{"compound": "Cd4OS3", "space_group": "Pmn21", "system": "(110) surface, ending in S over Cd and S, from the bulk band edges", "method": "r²SCAN", "conduction band minimum below the vacuum level [eV]": 5.3}
{"compound": "LaMn3Cr4O12", "space_group": "Im-3", "system": "(110) surface, ending in 2 O over O, from the bulk band edges", "method": "r2SCAN+U", "conduction band minimum below the vacuum level [eV]": 4.0}
{"compound": "CuCd2GaTe4", "space_group": "I-42m", "system": "(110) surface, ending in Cd2Te2 over CuGaTe2, from the bulk band edges", "method": "HSE06", "conduction band minimum below the vacuum level [eV]": 4.1}
{"compound": "Sr2NbMoO6", "space_group": "C2/m", "system": "(11-1) surface, ending in Sr2O2 over O, from the bulk band edges", "method": "r2SCAN+U", "conduction band minimum below the vacuum level [eV]": 0.8}
{"compound": "Ba2LaRuO6", "space_group": "R-3", "system": "(11-20) surface, ending in half a plane of O over O, from the bulk band edges", "method": "r²SCAN", "conduction band minimum below the vacuum level [eV]": 3.8}
{"compound": "Ag2PdSnF8", "space_group": "P-1", "system": "(110) surface, ending in F over F and F, from the bulk band edges", "method": "r²SCAN", "conduction band minimum below the vacuum level [eV]": 5.5}
{"compound": "kyawthuite (BiSbO4)", "space_group": "C2/c", "system": "(11-1) surface, ending in O over Bi and O, from the bulk band edges", "method": "HSE06", "conduction band minimum below the vacuum level [eV]": 3.0}
{"compound": "CdSnAsP(110) slab", "space_group": "I2_12_12_1", "system": "terminated by CdSnP2 over CdSnAs2, from the bulk band edges", "method": "HSE06", "conduction band minimum below the vacuum level [eV]": 4.6}
{"compound": "BaRh2Si9(001) slab", "space_group": "C2/c", "system": "terminated by Si over 2 Si, from the bulk band edges", "method": "HSE06", "conduction band minimum below the vacuum level [eV]": 4.3}
{"compound": "C18H28Cl4N4O10S2Zn(1-10) slab", "space_group": "P-1", "system": "terminated by H (out of CHS) over H (out of CH), H, C (out of CH), CH (out of COH), half a layer of H, N, H (out of CH), Cl, C (out of CH), half a layer of H, O (out of COH), H, Cl, O, H (out of CH), H, CH2, C (out of CH), CH, H, CS (out of CHS) and C2O2, from the bulk band edges", "method": "HSE06", "conduction band minimum below the vacuum level [eV]": 1.3}
{"compound": "Sr3Hf2O7", "space_group": "Ccce", "system": "(010) surface, ending in O over Sr, from the bulk band edges", "method": "r²SCAN", "conduction band minimum below the vacuum level [eV]": -0.5}
{"compound": "Ba2ZnS3", "space_group": "Pnma", "system": "(100) surface, ending in Zn over S, from the bulk band edges", "method": "r2SCAN+rVV10", "conduction band minimum below the vacuum level [eV]": 2.9}
{"compound": "Ba3Ir(CN)3(10-10) slab", "space_group": "P6_3/m", "system": "terminated by N over Ba, from the bulk band edges", "method": "r²SCAN", "conduction band minimum below the vacuum level [eV]": 1.3}
{"compound": "GaAlSe3(010) slab", "space_group": "Cc", "system": "terminated by half a layer of Ga2Se2 over AlSe2, from the bulk band edges", "method": "r2SCAN+rVV10", "conduction band minimum below the vacuum level [eV]": 4.4}
{"compound": "La3MnGa5O14", "space_group": "P321", "system": "(10-10) surface, ending in O over La, from the bulk band edges", "method": "HSE06", "conduction band minimum below the vacuum level [eV]": 3.2}
{"compound": "zinc-blende AlSb(100) slab", "system": "terminated by half a layer of Al over Sb, from the bulk band edges", "method": "HSE06", "conduction band minimum below the vacuum level [eV]": 3.5, "experiment": "AlSb (zincblende, F-43m): electron affinity = 3.65 eV"}
{"compound": "La4O4Se3(100) slab", "space_group": "Amm2", "system": "terminated by half a layer of LaOSe over LaO, from the bulk band edges", "method": "HSE06", "conduction band minimum below the vacuum level [eV]": 2.7}
{"compound": "KNiGa2(PO4)3·2H2O(20-1) slab", "space_group": "C2/c", "system": "terminated by O over O, O and O, from the bulk band edges", "method": "r2SCAN+U", "conduction band minimum below the vacuum level [eV]": 3.2}
{"compound": "LiNbO3-type ZnTiO3(11-20) slab", "space_group": "R3c", "system": "terminated by half a layer of O over half a layer of O and O, from the bulk band edges", "method": "r²SCAN", "conduction band minimum below the vacuum level [eV]": 3.6}
{"compound": "Ba2(NO3)(OH)3", "space_group": "P-62m", "system": "(10-11) surface, ending in half a plane of OH over Ba, from the bulk band edges", "method": "HSE06", "conduction band minimum below the vacuum level [eV]": 1.4}
{"compound": "C3H5LiO4(10-2) slab", "space_group": "P2_1/c", "system": "terminated by half a layer of H over LiO, from the bulk band edges", "method": "HSE06", "conduction band minimum below the vacuum level [eV]": 0.5}
{"compound": "LuRu3O9(010) slab", "space_group": "P2_1/m", "system": "terminated by LuO2.5 (out of LuO3) over 2 O, from the bulk band edges", "method": "r²SCAN", "conduction band minimum below the vacuum level [eV]": 4.8}
{"compound": "MgZnTe2", "space_group": "I-42d", "system": "(110) surface, ending in Te over MgZn, from the bulk band edges", "method": "r2SCAN+rVV10", "conduction band minimum below the vacuum level [eV]": 3.3}
{"compound": "Sr4HfO6", "space_group": "R-3c", "system": "(10-11) surface, ending in O over 2 Sr, from the bulk band edges", "method": "r²SCAN", "conduction band minimum below the vacuum level [eV]": -0.5}
{"compound": "BiMnO(AsO4)", "space_group": "P-1", "system": "(010) facet, terminated by half a layer of O over half a layer of Bi, half a layer of Bi, half a layer of O and O, from the bulk band edges", "method": "r2SCAN+U", "conduction band minimum below the vacuum level [eV]": 1.9}
{"compound": "ordered Cd0.2Zn0.8S(10-10) slab", "space_group": "P3m1", "system": "terminated by Zn5S5 over Cd2Zn3S5, from the bulk band edges", "method": "r²SCAN", "conduction band minimum below the vacuum level [eV]": 4.2}
{"compound": "CaPdPt2O6(131) slab", "space_group": "Cmmm", "system": "terminated by O over CaPtO2, from the bulk band edges", "method": "r²SCAN", "conduction band minimum below the vacuum level [eV]": 4.7}
{"compound": "Ca2Sb2S5(001) slab", "space_group": "P2_1/c", "system": "terminated by Sb over S, Sb and S, from the bulk band edges", "method": "r2SCAN+rVV10", "conduction band minimum below the vacuum level [eV]": 3.6}
{"compound": "ordered In1.5Ga0.5O3(11-20) slab", "space_group": "R-3", "system": "terminated by In over O, from the bulk band edges", "method": "r²SCAN", "conduction band minimum below the vacuum level [eV]": 4.2}
{"compound": "NaLiCO3(011) slab", "space_group": "P1", "system": "terminated by Na over Na and O, from the bulk band edges", "method": "r²SCAN", "conduction band minimum below the vacuum level [eV]": -0.5}
{"compound": "AgMg2GaS4(101) slab", "space_group": "I-42m", "system": "terminated by half a layer of Ag over S, from the bulk band edges", "method": "r²SCAN", "conduction band minimum below the vacuum level [eV]": 3.5}
{"compound": "kesterite Cu2BeSnSe4(102) slab", "system": "terminated by Se over Cu2BeSnSe, from the bulk band edges", "method": "r²SCAN", "conduction band minimum below the vacuum level [eV]": 5.0}